DFT results

TaSn3S8 [C2/m], 2D slab, 2 layers by r2SCAN+D3(BJ) -> mean distance to the nearest neighbour 2.513 Å, height between the outermost atoms 8.976 Å, mean spacing of the layers 5.907 Å
In4GaAs5 (100) [I-4], 9.5 Å film by LDA -> electron affinity 4.0 eV